## chlorinated monoclinic HfO2(-111), with 2.3 terminal Cl and 6.9 bridging Cl per nm², reaction Mo(CO)6 → Mo(CO)5* + CO, 1.31 nm² cell, gas at 10 Pa
transition-state theory on optB88-vdW//r2SCAN+rVV10 results
remark: not checked against measurements; includes the strain of a crowded layer
Arrhenius desorption energy E$_{des}$ of the gaseous product, T = 250 °C: 0.12 eV
log10 of the desorption rate constant of the gaseous product in s⁻¹ at 250 °C: 12.4

## non-crystalline SiO$_{2}$ with 4.1 surface OH groups per square nanometer, reaction O-H* + Mo(MeCp)(CO)2(NO) → O-Mo(CO)2(NO)* + MeCpH (Mo(MeCp)(CO)2(NO) = dicarbonyl(methylcyclopentadienyl)(nitrosyl)molybdenum) at a full inhibitor layer of bis(dimethylamino)dimethylsilane (bound by SiMe2(NMe2)2 + H* → SiC4H12N* + C2H7N; 2.1 per nm²), less one molecule per cell,, A = 1.45 nm², P = 10 Pa
transition-state theory on rev-vdW-DF2//r2SCAN+rVV10 results
remark: not checked against measurements; one patch of a glass that a learned potential made; the reference layer relaxed to a lower form; the slab has a lower form; with estimated vibrations
Arrhenius desorption energy E$_{des}$ of the gaseous product, T = 250 °C: 1.00 eV
log10 of the desorption rate constant of the gaseous product in s⁻¹ at 250 °C: 8.0